PBEsol predicts that tetragonal Al3 Nb1 Rh2 [No. 123] (+2% biaxial strain in the (001) plane, other dimensions held) has a DOS near EF (about ±0.2 eV) of 0.408 states/eV per atom, an energy relative to the unstrained structure of 14.62 meV atom⁻¹ and an average in-plane stress (tensile positive) of 7.791 GPa.

r²SCAN+rVV10 gives orthorhombic Ge1 Te1 [No. 62] a total-energy difference E − E_R3m of 20.89 meV atom⁻¹.

HSE06 predicts that Rb2Cu2HfS4 [C222] (+1.5% uniaxial strain along [001]) has an average volume per atom of 25 Å³/atom.

Experimentally, unstrained Mg2GeO4 (spinel, Fd-3m) has a refractive index of 1.768 (at 589 nm). r2SCAN predicts that Mg2GeO4 [Fd-3m] (+2% biaxial strain in the (001) plane) has a lowest ω_opt(Γ) (< 0 if imaginary) of 191.0 cm-1, an average ε∞ of 3.192, a long-wavelength refractive index n∞ averaged over polarisation directions of 1.787 and a linear birefringence (e-ray index minus o-ray index) of -0.018.

B3LYP gives hexagonal Mo1 Te4 V1 [No. 187] (-1.5% uniaxial strain along [1-100]) a maximum atom-resolved spin moment of 1.317 μ_B.

r2SCAN gives monoclinic Ge3 Si1 Sn4 [No. 8] (+1% uniaxial strain along [001]) an a-axis length of 16.04 Å, a b of 4.289 Å, a unit-cell edge length c of 7.507 Å, a theoretical density of 5.245 g/cm^3, an avg. NN distance rNN of 2.544 Å and a minimum first-shell coordination distance d_min of Sn of 2.625 Å.

HSE06 predicts that shirokshinite (KNaMg2Si4O10F2) (-3% uniaxial strain along [100]) has a calculated direct gap Eg,dir of 7.281 eV.

LDA gives orthorhombic Au1 Li1 S1 [No. 63] a S-wave velocity of the polycrystalline material of 1.199 km/s and a Debye temperature from elastic constants of 153.0 K.

r2SCAN predicts that Pt3Li2 [P-3m1] (on the lattice of Pt3Ag2) has an out-of-plane (c-axis) ρλ product of 444.8 10⁻¹⁶ Ω m².

r²SCAN+D3(BJ)-ATM gives Rh4As4SO3 [Cm] a mh* (harmonic average over directions) of 0.675 mₑ.

PBEsol predicts that Cs6Te2SeS [P3] has a lowest ω_opt(Γ) (< 0 if imaginary) of 40.59 cm-1, an average ε∞ of 4.166 and a long-wavelength refractive index n∞ averaged over polarisation directions of 2.041.

HSE06+D3(BJ) gives rhombohedral S1 Si1 Te1 [No. 166] (-1.5% biaxial strain in the (0001) plane) a DOS near EF (about ±0.2 eV) of 0.253 states/eV per atom.

HSE06 predicts that Cd6Te5S [I222] has a calculated bandgap energy of 1.0 eV.

HSE06+BSE gives rhombohedral Br1 H1 I1 La1 [No. 160] (at 2 GPa) (remark: doubtful) a lowest direct exciton binding energy of 0.386 eV and a n_BSE(589 nm) of 2.414.

PBEsol+D3(BJ)-ATM gives BeCdO2 [I-42d] (remark: without LO-TO splitting) a highest-frequency Γ mode without LO–TO splitting of 714 cm-1.

TASK gives tetragonal Cd2 Ga1 Li1 S4 [No. 121] an electron band mass of 0.29 mₑ.